At the HSE06 ΔSCF on r²SCAN+rVV10 geometries level, a surface Hf atom (bonded to 6 O, and to F of the adsorbate; 1.6 Å below the adsorbate-free surface's top heavy atom; one of 2 alike) beside intact adsorbed ClF3 on hydroxylated monoclinic HfO2(-111), with 2.3 terminal OH and 2.3 bridging OH per nm² (coverage 0.76 per nm²) (remark: its lab check passed, but had no case like this; partly dissociated, with a bond stretched by over 18%; at best metastable, as a reacted form is lower; less sure for a transition metal in a compound) shows a Hf 4f7/2 core-level shift with respect to the substrate line of 0.24 eV. At the r²SCAN ΔSCF on r²SCAN+rVV10 geometries level, a Hf atom (in C3H8HfN; bonded to N, and to 4 O of the surface) of the adsorbed product of the step O-H* + (O)2Hf(NEtMe)2* → (O)3Hf(NEtMe)* + HNEtMe (earlier: Hf(NEtMe)4 binds at O-H and loses NEtMe as HNEtMe, then the grafted group loses NEtMe as HNEtMe to another O-H) on amorphous SiO2 with 4.1 OH per nm² (coverage 0.69 per nm²) (remark: not checked against measurements; one small patch, and a learned potential made the glass; the surface is metastable, as it has a lower form; the product may have lower forms; less sure for a transition metal in a compound) shows a Hf 4f7/2 binding energy minus that of Hf coordinated to 4 N in gas-phase TEMAHf of 2.30 eV, an initial-state part of the Hf 4f7/2 shift (relative to Hf bonded to 4 N in gaseous Hf(NEtMe)4) of 2.44 eV and a final-state (screening) part of the Hf 4f7/2 shift (relative to Hf bonded to 4 N in gaseous Hf(NEtMe)4) of -0.14 eV. At the HSE06 ΔSCF on r²SCAN+rVV10 geometries level, a Hf atom (in C9H24HfN3; bonded to 3 N, and to 2 N of the surface) of the adsorbed product of the step N-H* + Hf(NEtMe)4 → N-Hf(NEtMe)3* + HNEtMe on β-Si3N4 (0001) with surface densities of 6.0 nm⁻² for NH2 and 6.0 nm⁻² for NH (θ = 0.67 nm⁻²) (remark: not checked against measurements; the product may have lower forms; less sure for a transition metal in a compound) shows a Hf 4f7/2 binding energy minus that of Hf coordinated to 4 N in gas-phase TEMAHf of -0.88 eV.